Relaxed structures from a DFT study of the reaction O-AlH2(NEtMe2)* + NH3 → O-AlH(NH2)(NEtMe2)* + H2 (co-reactant's ligand exchange; following O-H* + AlH3(NEtMe2) → O-AlH2(NEtMe2)* + H2; the grafted Al is bonded to one O of the surface) on α-cristobalite SiO2(101) with 4.9 single silanols per nm²

They can include metastable forms, forms that only their symmetry keeps from distorting, and reference structures, such as a clean host or a free molecule. Many lattices were held, and may come from another functional. Learned potentials proposed many of the starting structures, and made any amorphous part.

A slab (1 Al, 4 C, 28 H, 1 N, 64 O and 32 Si atoms), relaxed in r2SCAN+rVV10 with the first 40 atoms held:
130
Lattice="12.8567 0 0 -2.0524 12.6918 0 0 0 25" pbc="T T F"
H 7.08 2.814 6
H 3.353 5.987 6
H -0.375 9.16 6
H 8.755 12.333 6
H 1.73 0.184 6.474
H 10.859 3.357 6.474
H 7.132 6.53 6.474
H 3.405 9.703 6.474
O 5.86 1.102 7.332
O 2.133 4.275 7.332
O 11.262 7.448 7.332
O 7.535 10.621 7.332
Si 6.589 2.542 7.355
Si 2.862 5.715 7.355
Si -0.866 8.888 7.355
Si 8.264 12.061 7.355
Si 2.254 0.294 7.843
O 9.266 0.518 7.774
Si 11.383 3.467 7.843
O 5.539 3.691 7.774
Si 7.656 6.64 7.843
O 1.812 6.864 7.774
Si 3.929 9.813 7.843
O 10.942 10.037 7.774
O 0 2.816 7.898
O 9.129 5.989 7.898
O 5.402 9.162 7.898
O 1.675 12.335 7.898
Si 5.232 0.017 8.345
O 2.383 1.84 8.29
Si 1.505 3.19 8.345
O 11.512 5.013 8.29
Si 10.634 6.363 8.345
O 7.785 8.186 8.29
Si 6.907 9.536 8.345
O 4.058 11.358 8.29
O 7.806 2.577 8.414
O 4.078 5.75 8.414
O 0.351 8.923 8.414
O 9.48 12.096 8.414
Si 1.647 8.064 8.85
Si 10.778 11.24 8.842
Si 9.109 1.719 8.853
O 10.409 2.678 8.866
Si 5.377 4.892 8.858
O 6.681 5.847 8.866
O 2.955 9.016 8.868
O -0.773 12.191 8.868
O 5.253 0.646 9.836
O 1.544 3.852 9.811
O 10.652 7.004 9.827
O 6.946 10.152 9.836
O 1.415 7.476 10.335
O 10.546 10.661 10.329
O 8.953 1.133 10.353
O 5.183 4.33 10.363
O 0.153 2.119 11.198
Si 4.641 0.358 11.304
Si 0.9 3.557 11.252
O 9.245 5.333 11.271
Si 10.024 6.752 11.289
O 5.529 8.481 11.294
Si 6.326 9.891 11.299
O 1.847 11.614 11.259
O -0.153 4.723 11.621
O 5.304 11.096 11.641
O 3.603 1.534 11.699
O 9.014 7.951 11.667
Si 1.961 7.635 11.849
Si -1.73 10.84 11.824
Si 9.462 1.35 11.877
Si 5.688 4.498 11.896
O -0.271 10.169 11.94
O 3.435 6.996 11.974
O 10.938 0.736 12.125
O 7.167 3.879 12.08
O -1.582 12.399 12.234
Si 12.494 1.09 12.343
O 9.567 2.914 12.251
O 5.797 6.051 12.335
O 2.096 9.184 12.282
O 5.83 0.39 12.406
O 2.072 3.584 12.36
Si 8.701 4.274 12.377
O 11.214 6.762 12.387
Si 4.943 7.42 12.377
O 7.498 9.918 12.412
Si 1.25 10.567 12.351
Si -0.347 5.869 12.749
O 8.422 0.567 12.84
Si 3.37 2.715 12.786
O 0.947 6.834 12.83
Si 8.839 9.099 12.804
O 10.112 10.098 12.84
Si 5.114 12.241 12.762
O 4.666 3.679 12.85
O -0.107 1.772 13.808
O 1.327 11.203 13.801
O 8.835 4.909 13.866
O 5.09 8.022 13.877
H 4.844 8.94 14.047
H 0.829 1.845 14.064
O 2.92 2.122 14.231
H 9.731 5.078 14.185
O -0.687 5.177 14.187
O 4.934 11.433 14.165
H -0.386 4.269 14.312
O 8.747 8.484 14.299
H 8.043 7.847 14.465
H 3.434 1.447 14.715
H -0.877 9.818 14.679
H -1.093 12.096 14.767
H 4.944 11.904 15.001
H 1.176 8.575 15.38
H -0.274 7.586 15.53
Al 1.682 11.409 15.468
C -0.67 9.666 15.741
H 3.9 0.288 15.818
C 0.236 8.468 15.925
C -1.06 12.038 15.855
H 11.219 9.508 16.234
H 2.738 10.457 16.181
H 10.793 11.816 16.233
H 1.333 0.301 16.257
N -0.116 10.965 16.254
H 0.467 8.268 16.974
C -0.004 10.942 17.728
H 0.701 10.17 18.035
H 0.364 11.911 18.071
H -0.984 10.749 18.179

A slab (1 Al, 4 C, 29 H, 2 N, 64 O and 32 Si atoms), relaxed in r2SCAN+rVV10 with the first 40 atoms held:
132
Lattice="12.8567 0 0 -2.0524 12.6918 0 0 0 25" pbc="T T F"
H 7.08 2.814 6
H 3.353 5.987 6
H -0.375 9.16 6
H 8.755 12.333 6
H 1.73 0.184 6.474
H 10.859 3.357 6.474
H 7.132 6.53 6.474
H 3.405 9.703 6.474
O 5.86 1.102 7.332
O 2.133 4.275 7.332
O 11.262 7.448 7.332
O 7.535 10.621 7.332
Si 6.589 2.542 7.355
Si 2.862 5.715 7.355
Si -0.866 8.888 7.355
Si 8.264 12.061 7.355
Si 2.254 0.295 7.843
O 9.267 0.518 7.774
Si 11.383 3.467 7.843
O 5.539 3.691 7.774
Si 7.656 6.64 7.843
O 1.812 6.864 7.774
Si 3.929 9.813 7.843
O 10.941 10.037 7.774
O 0 2.816 7.898
O 9.129 5.989 7.898
O 5.402 9.162 7.898
O 1.675 12.335 7.898
Si 5.232 0.017 8.345
O 2.383 1.84 8.29
Si 1.505 3.19 8.345
O 11.512 5.013 8.29
Si 10.634 6.363 8.345
O 7.785 8.186 8.29
Si 6.907 9.536 8.345
O 4.058 11.358 8.29
O 7.806 2.577 8.414
O 4.078 5.75 8.414
O 0.351 8.923 8.414
O 9.481 12.096 8.414
Si 10.777 11.238 8.846
Si 9.109 1.721 8.854
O 10.408 2.679 8.865
Si 5.377 4.892 8.858
O 6.682 5.847 8.865
Si 1.65 8.064 8.851
O 2.954 9.019 8.867
O -0.774 12.19 8.868
O 5.233 0.651 9.833
O 1.526 3.851 9.811
O 10.671 7.006 9.823
O 6.933 10.17 9.829
O 1.447 7.469 10.339
O 10.538 10.653 10.332
O 8.952 1.152 10.36
O 5.187 4.33 10.363
O 0.119 2.143 11.22
O 9.204 5.331 11.212
O 5.486 8.494 11.237
Si 4.59 0.41 11.298
Si 0.872 3.581 11.253
Si 9.993 6.746 11.254
Si 6.273 9.911 11.274
O 1.754 11.684 11.266
O -0.181 4.763 11.595
O 8.971 7.949 11.59
O 5.256 11.114 11.627
O 3.585 1.619 11.669
Si 11.067 10.841 11.846
Si 9.423 1.368 11.898
Si 5.656 4.526 11.904
Si 1.928 7.683 11.87
O -0.326 10.197 12.015
O 7.137 3.923 12.138
O 3.401 7.067 12.104
O 10.9 0.778 12.177
O 2.046 9.242 12.247
O -1.66 12.4 12.249
O 9.52 2.935 12.283
O 5.781 6.092 12.297
O 5.784 0.421 12.396
Si 12.464 1.116 12.373
O 2.035 3.636 12.364
Si 8.68 4.31 12.365
O 11.142 6.76 12.395
Si 4.936 7.466 12.371
O 7.436 9.92 12.403
Si 1.203 10.622 12.371
Si -0.389 5.893 12.736
Si 8.762 9.063 12.748
O 8.369 0.576 12.831
Si 3.328 2.755 12.809
O 0.881 6.889 12.824
O 10.032 10.068 12.833
Si 5.055 12.256 12.76
O 4.622 3.739 12.864
O -0.09 1.792 13.828
O 8.91 5.034 13.815
O 5.107 8.179 13.83
O 1.347 11.239 13.822
H 0.86 1.874 14.045
H 9.822 4.992 14.143
O 2.897 2.131 14.225
O -0.73 5.179 14.165
H 8.697 7.382 14.214
H 6.005 8.184 14.19
O 8.486 8.325 14.176
O 4.831 11.588 14.225
H -0.353 4.302 14.31
H 4.803 10.625 14.286
H -1.109 9.392 14.733
H 3.51 1.499 14.788
H -1.08 11.592 14.775
H 0.594 8.921 14.894
H 5.318 0.674 15.211
C -0.357 9.007 15.422
Al 1.886 11.438 15.441
H 1.41 0.359 15.666
N 4.412 0.526 15.652
H -0.662 7.996 15.708
C -0.934 12.005 15.769
H 2.739 10.279 16.121
H -1.867 11.94 16.34
N 0.149 11.274 16.469
H 4.518 0.902 16.588
C -0.229 9.839 16.682
H -1.176 9.837 17.24
H 0.544 9.414 17.328
H 2.571 0.261 17.693
C 0.348 11.882 17.803
H 1.211 11.42 18.288
H -0.541 11.727 18.425

A slab (1 Al, 4 C, 29 H, 2 N, 64 O and 32 Si atoms), relaxed in r2SCAN+rVV10 with the first 40 atoms held:
132
Lattice="12.8567 0 0 -2.0524 12.6918 0 0 0 25" pbc="T T F"
H 7.08 2.814 6
H 3.353 5.987 6
H -0.375 9.16 6
H 8.755 12.333 6
H 1.73 0.184 6.474
H 10.859 3.357 6.474
H 7.132 6.53 6.474
H 3.405 9.703 6.474
O 5.86 1.102 7.332
O 2.133 4.275 7.332
O 11.262 7.448 7.332
O 7.535 10.621 7.332
Si 6.589 2.542 7.355
Si 2.862 5.715 7.355
Si -0.866 8.888 7.355
Si 8.264 12.061 7.355
Si 2.254 0.295 7.843
O 9.267 0.518 7.774
Si 11.383 3.467 7.843
O 5.539 3.691 7.774
Si 7.656 6.64 7.843
O 1.812 6.864 7.774
Si 3.929 9.813 7.843
O 10.941 10.037 7.774
O 0 2.816 7.898
O 9.129 5.989 7.898
O 5.402 9.162 7.898
O 1.675 12.335 7.898
Si 5.232 0.017 8.345
O 2.383 1.84 8.29
Si 1.505 3.19 8.345
O 11.512 5.013 8.29
Si 10.634 6.363 8.345
O 7.785 8.186 8.29
Si 6.907 9.536 8.345
O 4.058 11.358 8.29
O 7.806 2.577 8.414
O 4.078 5.75 8.414
O 0.351 8.923 8.414
O 9.481 12.096 8.414
Si 10.777 11.239 8.847
Si 9.109 1.721 8.854
O 10.409 2.679 8.865
Si 5.377 4.892 8.857
O 6.682 5.847 8.865
Si 1.65 8.064 8.851
O 2.954 9.018 8.867
O -0.773 12.189 8.868
O 5.236 0.649 9.833
O 1.528 3.848 9.812
O 10.677 7.007 9.822
O 6.926 10.17 9.831
O 1.444 7.465 10.337
O 10.532 10.666 10.338
O 8.956 1.153 10.361
O 5.186 4.328 10.361
O 0.137 2.126 11.22
O 9.209 5.325 11.203
O 5.486 8.492 11.243
Si 4.593 0.403 11.297
Si 0.88 3.569 11.255
Si 9.997 6.74 11.251
Si 6.273 9.909 11.28
O 1.759 11.675 11.264
O -0.18 4.743 11.6
O 8.973 7.94 11.585
O 5.26 11.11 11.649
O 3.586 1.61 11.666
Si 9.428 1.369 11.898
Si 5.659 4.522 11.9
Si 1.928 7.674 11.868
Si 11.065 10.834 11.854
O -0.327 10.185 12.001
O 7.141 3.919 12.129
O 3.401 7.056 12.097
O 10.906 0.779 12.177
O 2.046 9.232 12.248
O 9.527 2.936 12.285
O 5.784 6.087 12.296
O -1.659 12.389 12.282
O 5.785 0.418 12.395
Si 12.47 1.111 12.379
O 2.042 3.629 12.366
Si 8.683 4.308 12.358
O 11.146 6.748 12.393
Si 4.935 7.458 12.372
O 7.442 9.912 12.403
Si 1.2 10.611 12.362
Si -0.387 5.88 12.735
Si 8.764 9.049 12.747
O 8.373 0.582 12.833
Si 3.336 2.747 12.808
O 0.883 6.876 12.821
O 10.036 10.049 12.837
Si 5.058 12.262 12.772
O 4.629 3.732 12.86
O -0.089 1.804 13.829
O 8.907 5.041 13.807
O 5.094 8.164 13.836
O 1.325 11.226 13.815
H 0.859 1.891 14.052
H 9.815 4.996 14.141
O 2.908 2.12 14.223
O -0.728 5.172 14.167
H 8.671 7.351 14.191
H 5.989 8.18 14.199
O 8.487 8.3 14.169
O 4.845 11.618 14.249
H -0.364 4.289 14.308
H 4.76 10.66 14.321
H 3.507 1.48 14.787
H -0.953 10.241 14.787
H -0.878 12.49 14.988
H 0.95 8.697 15.268
H 5.309 0.648 15.445
Al 1.845 11.414 15.441
H -0.613 7.908 15.465
N 4.341 0.499 15.725
C -0.699 10.002 15.821
C 0.042 8.683 15.873
H 2.76 10.286 16.085
C -0.774 12.385 16.068
H 11.215 9.943 16.383
N 0.054 11.188 16.353
H 1.76 0.586 16.467
H -1.767 12.271 16.517
H 4.281 0.876 16.665
H 0.31 8.384 16.888
C 0.252 11.061 17.811
H 0.885 10.201 18.024
H 0.746 11.959 18.188
H -0.714 10.946 18.317

A slab (1 Al, 4 C, 29 H, 2 N, 64 O and 32 Si atoms), relaxed in r2SCAN+rVV10 with the first 40 atoms held:
132
Lattice="12.8567 0 0 -2.0524 12.6918 0 0 0 25" pbc="T T F"
H 7.08 2.814 6
H 3.353 5.987 6
H -0.375 9.16 6
H 8.755 12.333 6
H 1.73 0.184 6.474
H 10.859 3.357 6.474
H 7.132 6.53 6.474
H 3.405 9.703 6.474
O 5.86 1.102 7.332
O 2.133 4.275 7.332
O 11.262 7.448 7.332
O 7.535 10.621 7.332
Si 6.589 2.542 7.355
Si 2.862 5.715 7.355
Si -0.866 8.888 7.355
Si 8.264 12.061 7.355
Si 2.254 0.295 7.843
O 9.267 0.518 7.774
Si 11.383 3.467 7.843
O 5.539 3.691 7.774
Si 7.656 6.64 7.843
O 1.812 6.864 7.774
Si 3.929 9.813 7.843
O 10.941 10.037 7.774
O 0 2.816 7.898
O 9.129 5.989 7.898
O 5.402 9.162 7.898
O 1.675 12.335 7.898
Si 5.232 0.017 8.345
O 2.383 1.84 8.29
Si 1.505 3.19 8.345
O 11.512 5.013 8.29
Si 10.634 6.363 8.345
O 7.785 8.186 8.29
Si 6.907 9.536 8.345
O 4.058 11.358 8.29
O 7.806 2.577 8.414
O 4.078 5.75 8.414
O 0.351 8.923 8.414
O 9.481 12.096 8.414
Si 10.777 11.238 8.848
Si 9.109 1.72 8.855
O 10.408 2.678 8.864
Si 5.377 4.892 8.857
O 6.681 5.847 8.865
Si 1.65 8.063 8.851
O 2.954 9.019 8.867
O -0.774 12.19 8.868
O 5.237 0.663 9.827
O 1.524 3.848 9.813
O 10.675 7.007 9.821
O 6.926 10.174 9.829
O 1.45 7.462 10.337
O 10.542 10.655 10.338
O 8.951 1.153 10.362
O 5.187 4.329 10.361
O 0.114 2.148 11.229
O 9.204 5.334 11.209
O 5.482 8.502 11.241
O 1.749 11.695 11.241
Si 4.585 0.421 11.287
Si 0.871 3.585 11.256
Si 9.992 6.749 11.251
Si 6.269 9.919 11.276
O -0.176 4.772 11.596
O 8.969 7.953 11.578
O 5.254 11.119 11.639
O 3.579 1.629 11.656
Si 9.418 1.371 11.9
Si 5.656 4.53 11.9
Si 1.929 7.69 11.867
Si 11.067 10.839 11.856
O -0.322 10.204 12.026
O 7.137 3.928 12.137
O 3.4 7.072 12.112
O 10.894 0.78 12.183
O 2.054 9.254 12.218
O 9.518 2.939 12.284
O 5.781 6.096 12.29
O -1.668 12.4 12.258
O 5.776 0.435 12.386
Si 12.458 1.118 12.379
O 2.033 3.639 12.369
Si 8.68 4.314 12.363
O 11.138 6.765 12.394
Si 4.937 7.47 12.374
O 7.44 9.93 12.398
Si 1.214 10.633 12.351
Si -0.389 5.904 12.735
Si 8.759 9.061 12.741
O 8.361 0.582 12.834
Si 3.33 2.759 12.804
O 0.875 6.908 12.824
O 10.035 10.057 12.841
Si 5.041 12.268 12.763
O 4.621 3.745 12.86
O -0.096 1.79 13.836
O 8.911 5.042 13.812
O 5.12 8.178 13.834
O 1.379 11.259 13.796
H 0.853 1.867 14.057
H 9.822 4.998 14.14
O 2.909 2.127 14.22
O -0.732 5.192 14.165
H 8.675 7.366 14.192
H 6.019 8.167 14.191
O 8.461 8.309 14.159
O 4.789 11.612 14.231
H -0.345 4.322 14.318
H 4.824 10.651 14.312
H -0.995 12.057 14.728
H 3.521 1.5 14.784
H -0.283 9.726 14.905
H 5.335 0.707 15.406
Al 1.891 11.448 15.426
N 4.38 0.532 15.711
C -0.859 12.22 15.797
H 1.608 0.526 15.947
H 10.329 10.008 15.902
C -0.358 9.822 15.992
H 2.729 10.278 16.104
H 10.938 8.394 16.207
N 0.092 11.216 16.325
H -1.825 12.153 16.304
H 0.386 9.151 16.43
C 11.097 9.449 16.439
H 4.334 0.903 16.655
H 10.943 9.573 17.514
C 0.247 11.387 17.784
H 0.594 12.401 17.99
H 0.985 10.673 18.153
H -0.704 11.236 18.303

A slab (1 Al, 4 C, 29 H, 2 N, 64 O and 32 Si atoms), relaxed in r2SCAN+rVV10 with the first 40 atoms held:
132
Lattice="12.8567 0 0 -2.0524 12.6918 0 0 0 25" pbc="T T F"
H 7.08 2.814 6
H 3.353 5.987 6
H -0.375 9.16 6
H 8.755 12.333 6
H 1.73 0.184 6.474
H 10.859 3.357 6.474
H 7.132 6.53 6.474
H 3.405 9.703 6.474
O 5.86 1.102 7.332
O 2.133 4.275 7.332
O 11.262 7.448 7.332
O 7.535 10.621 7.332
Si 6.589 2.542 7.355
Si 2.862 5.715 7.355
Si -0.866 8.888 7.355
Si 8.264 12.061 7.355
Si 2.254 0.294 7.843
O 9.266 0.518 7.774
Si 11.383 3.467 7.843
O 5.539 3.691 7.774
Si 7.656 6.64 7.843
O 1.812 6.864 7.774
Si 3.929 9.813 7.843
O 10.942 10.037 7.774
O 0 2.816 7.898
O 9.129 5.989 7.898
O 5.402 9.162 7.898
O 1.675 12.335 7.898
Si 5.232 0.017 8.345
O 2.383 1.84 8.29
Si 1.505 3.19 8.345
O 11.512 5.013 8.29
Si 10.634 6.363 8.345
O 7.785 8.186 8.29
Si 6.907 9.536 8.345
O 4.058 11.358 8.29
O 7.806 2.577 8.414
O 4.078 5.75 8.414
O 0.351 8.923 8.414
O 9.48 12.096 8.414
Si 1.648 8.066 8.849
Si 10.775 11.24 8.841
Si 9.108 1.718 8.856
O 10.409 2.677 8.865
Si 5.377 4.894 8.859
O 6.683 5.845 8.867
O 2.955 9.016 8.868
O -0.773 12.189 8.869
O 5.258 0.632 9.849
O 1.533 3.85 9.811
O 10.65 7 9.83
O 6.981 10.148 9.83
O 1.418 7.486 10.339
O 10.517 10.66 10.323
O 8.948 1.137 10.355
O 5.177 4.35 10.371
O 0.138 2.116 11.204
Si 0.884 3.554 11.248
O 1.795 11.622 11.237
Si 4.638 0.343 11.315
O 9.244 5.318 11.268
Si 10.012 6.743 11.287
O 5.512 8.5 11.267
Si 6.322 9.906 11.276
O -0.169 4.721 11.617
O 5.322 11.133 11.565
O 3.624 1.542 11.715
O 8.995 7.938 11.662
Si 11.088 10.835 11.819
Si 9.428 1.335 11.893
Si 5.67 4.531 11.907
Si 1.944 7.655 11.859
O -0.313 10.154 11.923
O 3.421 7.029 12.008
O 10.914 0.739 12.139
O 7.145 3.91 12.1
O -1.612 12.391 12.237
O 9.527 2.901 12.277
O 2.063 3.59 12.346
O 2.054 9.204 12.304
Si 1.197 10.582 12.332
Si 12.471 1.087 12.35
Si 8.687 4.275 12.385
O 5.772 6.083 12.353
O 11.198 6.757 12.391
Si 4.934 7.465 12.377
O 7.469 9.899 12.418
O 5.787 0.305 12.46
Si -0.36 5.866 12.744
O 8.389 0.543 12.838
Si 3.363 2.732 12.784
O 0.93 6.839 12.827
Si 8.814 9.082 12.801
O 10.08 10.09 12.841
Si 5.103 12.18 12.789
O 4.646 3.711 12.859
O -0.115 1.764 13.815
O 1.24 11.243 13.775
O 8.834 4.935 13.865
O 5.07 8.126 13.857
H 5.121 9.092 13.932
H 0.824 1.844 14.059
O 2.889 2.162 14.232
H 9.735 5.085 14.18
O -0.682 5.175 14.188
O 5.042 11.332 14.154
H -0.397 4.26 14.3
O 8.73 8.454 14.293
H 8.081 7.756 14.432
H 3.386 1.497 14.741
H -0.827 9.633 14.661
H 4.275 11.229 14.792
H -1.238 11.882 14.788
H 1.357 8.596 15.145
Al 1.588 11.506 15.426
H 0.071 7.452 15.484
C -0.544 9.481 15.706
C 0.509 8.399 15.806
H 3.653 0.344 15.904
H 3.282 9.706 15.92
C -1.176 11.802 15.874
N 3.119 10.704 15.991
H -1.457 9.198 16.246
N -0.117 10.821 16.235
H 1.124 0.086 16.293
H 10.714 11.466 16.265
H 0.878 8.258 16.825
H 3.571 11.03 16.837
C 0.014 10.783 17.708
H 0.789 10.073 17.994
H 0.297 11.775 18.065
H -0.939 10.492 18.163

A slab (1 Al, 4 C, 29 H, 2 N, 64 O and 32 Si atoms), relaxed in r2SCAN+rVV10 with the first 40 atoms held:
132
Lattice="12.8567 0 0 -2.0524 12.6918 0 0 0 25" pbc="T T F"
H 7.08 2.814 6
H 3.353 5.987 6
H -0.375 9.16 6
H 8.755 12.333 6
H 1.73 0.184 6.474
H 10.859 3.357 6.474
H 7.132 6.53 6.474
H 3.405 9.703 6.474
O 5.86 1.102 7.332
O 2.133 4.275 7.332
O 11.262 7.448 7.332
O 7.535 10.621 7.332
Si 6.589 2.542 7.355
Si 2.862 5.715 7.355
Si -0.866 8.888 7.355
Si 8.264 12.061 7.355
Si 2.254 0.295 7.843
O 9.267 0.518 7.774
Si 11.383 3.467 7.843
O 5.539 3.691 7.774
Si 7.656 6.64 7.843
O 1.812 6.864 7.774
Si 3.929 9.813 7.843
O 10.941 10.037 7.774
O 0 2.816 7.898
O 9.129 5.989 7.898
O 5.402 9.162 7.898
O 1.675 12.335 7.898
Si 5.232 0.017 8.345
O 2.383 1.84 8.29
Si 1.505 3.19 8.345
O 11.512 5.013 8.29
Si 10.634 6.363 8.345
O 7.785 8.186 8.29
Si 6.907 9.536 8.345
O 4.058 11.358 8.29
O 7.806 2.577 8.414
O 4.078 5.75 8.414
O 0.351 8.923 8.414
O 9.481 12.096 8.414
Si 10.777 11.238 8.848
Si 9.109 1.721 8.854
O 10.408 2.679 8.865
Si 5.377 4.892 8.857
O 6.682 5.847 8.865
Si 1.65 8.064 8.851
O 2.954 9.019 8.867
O -0.774 12.19 8.868
O 5.237 0.657 9.83
O 1.523 3.846 9.814
O 10.677 7.008 9.821
O 6.928 10.174 9.828
O 1.45 7.465 10.338
O 10.536 10.656 10.337
O 8.953 1.154 10.362
O 5.185 4.33 10.362
O 0.122 2.143 11.235
O 9.208 5.33 11.205
Si 9.993 6.746 11.249
O 5.485 8.499 11.239
O 1.746 11.692 11.25
Si 4.588 0.414 11.292
Si 0.874 3.582 11.26
Si 6.271 9.916 11.275
O -0.174 4.767 11.603
O 8.968 7.948 11.577
O 5.255 11.116 11.637
O 3.586 1.625 11.662
Si 9.422 1.37 11.9
Si 5.657 4.529 11.901
Si 1.93 7.689 11.869
Si 11.064 10.833 11.854
O -0.326 10.192 12.014
O 7.139 3.927 12.133
O 3.401 7.071 12.112
O 10.898 0.779 12.183
O 2.055 9.252 12.226
O 9.52 2.938 12.285
O 5.783 6.095 12.294
O -1.666 12.393 12.262
O 5.778 0.422 12.393
Si 12.462 1.112 12.383
O 2.039 3.638 12.37
Si 8.682 4.313 12.36
O 11.139 6.762 12.394
Si 4.938 7.469 12.373
O 7.44 9.925 12.398
Si 1.204 10.626 12.353
Si -0.388 5.904 12.737
Si 8.759 9.055 12.741
O 8.364 0.582 12.833
Si 3.334 2.756 12.808
O 0.877 6.906 12.824
O 10.035 10.05 12.841
Si 5.049 12.262 12.766
O 4.626 3.743 12.864
O -0.091 1.778 13.843
O 8.909 5.045 13.808
O 5.116 8.18 13.833
O 1.347 11.247 13.803
H 0.857 1.861 14.06
H 9.819 5 14.139
O 2.91 2.126 14.223
O -0.734 5.202 14.171
H 8.657 7.35 14.177
H 6.017 8.185 14.186
O 8.464 8.298 14.157
O 4.825 11.601 14.235
H -0.32 4.349 14.348
H 4.79 10.638 14.295
H 3.509 1.488 14.786
H -0.468 9.835 14.842
H -0.999 12.167 14.789
H 5.308 0.656 15.416
Al 1.838 11.423 15.439
N 4.349 0.503 15.722
C -0.455 9.839 15.935
C -0.872 12.259 15.868
H 1.619 0.542 16.087
H 10.802 8.447 16.082
H 10.242 10.103 16.104
H 2.68 10.247 16.102
H 0.309 9.124 16.255
N 0.045 11.197 16.339
H -1.847 12.187 16.359
C 11.034 9.444 16.462
H 4.312 0.879 16.664
H 10.996 9.396 17.553
C 0.214 11.283 17.804
H 0.879 10.484 18.136
H 0.658 12.247 18.059
H -0.748 11.199 18.317
